Simulation summary

r²SCAN+rVV10 run on free-standing rutile (P42/mnm) GeO2(101) slab with 6 cation layers, lateral cell dimensions optimized, as-cut areas used, no adsorbates (remark: not checked against measurements) finished: eff. coordination no., cation layer 1 from the surface, avg. of both faces = 4.6, eff. coordination no., cation layer 2 from the surface, avg. of both faces = 6.0, eff. coordination no., cation layer 3 from the surface, avg. of both faces = 6.0